First-principles data

At the r2SCAN meta-GGA level, C_O + H near the interface of amorphous HfO2 on amorphous In3GaZn2O8 (6.4 Å into the amorphous In3GaZn2O8 from interface 2) (remark: one site in one model; one charge is only metastable; the glass itself may hold the carrier; the passivant doesn't stay bonded at the defect; includes a wider rearrangement of the stack; the same calculation in HSE06 missed its lab check) shows a transition level above valence band of amorphous In3GaZn2O8 (+7/+5) of 1.56 eV. At the HISS level, substitutional N on an O site near the amorphous Al2O3/amorphous In3GaZn2O8 interface (6.9 Å into the amorphous In3GaZn2O8 from interface 1) (remark: one site in one model; a metastable level in HSE06; includes a wider rearrangement of the stack; its depth differs with its charge; the same calculation in HSE06 missed its lab check) shows a transition level above valence band of amorphous In3GaZn2O8 (+5/+4) of 2.09 eV and a transition level above valence band of amorphous In3GaZn2O8 (+4/+3) of 1.99 eV.